{"formula": "monoclinic GeSiO4", "sg": "P2", "case": "on the lattice of SnSiO4", "xc": "r2SCAN", "lowest zone-center optical phonon frequency (negative if imaginary) [cm⁻¹]": 59.42, "mean clamped-ion dielectric constant": 2.590, "direction-averaged n(0)": 1.609}